Q: What does RPBE//rev-vdW-DF2 give for SiHCl3* → SiCl3* + H* on F-precovered, Si-terminated Mo3Si(110) (14.8 F/nm²) (1.35 nm² surface supercell) (remark: the layer has a lower arrangement that the search missed; the surface itself rearranges; counts from the reactant's rearranged layer; the top may be too high, as its layer is in a higher form than the reactant's; may include a further rebuilding of the surface; the barrier may be too low, as DFT didn't follow the whole path; it binds differently on the clean surface; the clean surface's value is doubtful)?
A: The transition-state energy relative to that on the clean surface, both referenced to the gas phase is 2.51 eV.

Q: What does r²SCAN give for HfB2 (hafnium diboride) [P6/mmm, #191] (AlB2-type, uniaxial tension along [10-10], other stress components relaxed)?
A: The lowest vibrational frequency of a small supercell strained 10% in tension (rigid translations removed, imaginary shown as negative) is 3.90 THz.